DFT results

At the r2SCAN+rVV10 level, orthorhombic K2AgAs [Cmcm, No. 63] shows a bulk elastic modulus of 25 GPa.

According to r2SCAN+U, rhombohedral Ba3FeO4 [R-3c, No. 167] has a bulk elastic modulus of 76 GPa.

At the r²SCAN level, trigonal LaYPt2Ga2 [P-3m1, No. 164] shows a bulk elastic modulus of 101 GPa.

At the r²SCAN level, rhombohedral Sc4PdAu2Ga [R-3m, No. 166] shows a bulk elastic modulus of 109 GPa.

At the r2SCAN+rVV10 level, triclinic C28H40NiO2P2 [P-1, No. 2] shows a bulk elastic modulus of 10 GPa.

According to r²SCAN, trigonal Zr2N2Te [P-3m1, No. 164] has a bulk elastic modulus of 140 GPa.

At the r2SCAN+rVV10 level, hexagonal La3MgBi5 [P63/mcm, No. 193] shows a bulk elastic modulus of 56 GPa.

According to r²SCAN, orthorhombic Sr3Ga4 [Immm, No. 71] has a bulk elastic modulus of 37 GPa.

According to r²SCAN, rhombohedral SrGa2P2 [R-3m, No. 166] has a bulk elastic modulus of 67 GPa.

According to r²SCAN, monoclinic Mg2TaPt3Sb3 [Cc, No. 9] has a bulk elastic modulus of 122 GPa.

At the r²SCAN level, Rb2Al2O(PO4)2 [P-1] shows a bulk elastic modulus of 30 GPa.

At the r²SCAN level, NdMnSi [P4/nmm] shows a bulk elastic modulus of 75 GPa.

According to r²SCAN, hexagonal BaC6 [P63/mmc, No. 194] has a bulk elastic modulus of 147 GPa.

According to r²SCAN, Sr3TeO6 [R-3] has a bulk elastic modulus of 97 GPa.

At the r²SCAN level, juangodoyite Na2Cu(CO3)2 shows a bulk elastic modulus of 52 GPa.

At the r²SCAN level, rhombohedral Co2Ni2Ga [R-3m, No. 166] shows a bulk elastic modulus of 187 GPa.